DFT results

aminated monoclinic HfO2(001), with 3.8 bridging NH2 and 3.8 bridging OH per nm², surface O atom (bonded to 2 Hf, and to C of the adsorbate; accepting an H bond from O; 0.3 Å below the adsorbate-free surface's top heavy atom) beside intact adsorbed CO2, coverage 0.95 per nm² by HSE06 ΔSCF on r2SCAN+rVV10 geometries (remark: its lab check passed, but had no case like this; the surface is metastable, as it has a lower form; at best metastable, as a reacted form is lower) => core-level O 1s binding energy (from the vacuum level of the adsorbate-free surface, calibrated to one measured line) 536.18 eV, core-level O 1s binding-energy shift (relative to the substrate's own line) 1.49 eV